According to BEEF-vdW, ZrTiCSe (space group P-6m2, hexagonal) has a D(E) averaged from about 0.2 eV below to about 0.2 eV above E_F of 0.268 states/eV per atom.

According to HSE06 hybrid DFT, MgTiCu2 (space group P4/mmm, tetragonal) has a D(E) averaged from about 0.2 eV below to about 0.2 eV above E_F of 0.418 states/eV per atom, a DOS spin polarization near E_F of 14.48 % and a largest atomic spin magnetic moment of 0.650 μ_B.

At the r²SCAN+SOC level, Pb5Si3 (space group Cm, monoclinic) shows a D(E) averaged from about 0.2 eV below to about 0.2 eV above E_F of 0.130 states/eV per atom.

According to DFT-LDA, MnNi3Ga2 (space group P-3m1, trigonal) ((0001)-plane biaxial strain: +1.5%, cell clamped out of plane) has a D(E) averaged from about 0.2 eV below to about 0.2 eV above E_F of 0.618 states/eV per atom, a DOS spin polarization near E_F of -26.17 % and a largest atomic spin magnetic moment of 3.418 μ_B.

According to r²SCAN-L, Pd2InHf (space group P4/mmm, tetragonal) has a D(E) averaged from about 0.2 eV below to about 0.2 eV above E_F of 0.502 states/eV per atom and a mean Fermi speed of 4.246 10⁵ m/s.

According to HSE06 hybrid DFT, LaPd2Ga (space group R-3m) (on the lattice of LaPd2Sn) has a D(E) averaged from about 0.2 eV below to about 0.2 eV above E_F of 0.448 states/eV per atom and a mean Fermi speed of 6.687 10⁵ m/s.

At the vdW-DF3-opt2 level, TaNb3Se2 (space group P4mm, tetragonal) ((001) in-plane biaxial strain of -3%) shows a D(E) averaged from about 0.2 eV below to about 0.2 eV above E_F of 0.776 states/eV per atom, a total energy per atom referenced to zero strain of 34.91 meV per atom and an average in-plane normal stress (+ tensile, − compressive) of -9.250 GPa.

At the r²SCAN+rVV10 level, niobium(IV) fluoride (space group I4/mmm, tetragonal) (uniaxial [100] strain of -2%) shows a D(E) averaged from about 0.2 eV below to about 0.2 eV above E_F of 0.500 states/eV per atom, a total energy per atom referenced to zero strain of 5.406 meV per atom and a uniaxial stress (tension positive) of -6.817 GPa.

According to WC, SrCa2Ga2As4 (space group C2/m, monoclinic) has a D(E) averaged from about 0.2 eV below to about 0.2 eV above E_F of 0.057 states/eV per atom.

At the WC level, LaNiAl (space group P-62m, hexagonal) shows a D(E) averaged from about 0.2 eV below to about 0.2 eV above E_F of 0.747 states/eV per atom.

At the PBEsol+SOC level, SnGe3C2 (space group Cm, monoclinic) (8 GPa) shows a D(E) averaged from about 0.2 eV below to about 0.2 eV above E_F of 0.259 states/eV per atom.

At the r2SCAN meta-GGA level, Ag8Al (space group I4/mmm) (+1.5% biaxial strain in the (110) plane) shows a D(E) averaged from about 0.2 eV below to about 0.2 eV above E_F of 0.268 states/eV per atom, a total energy per atom referenced to zero strain of 2.107 meV per atom and an average in-plane normal stress (+ tensile, − compressive) of 1.319 GPa.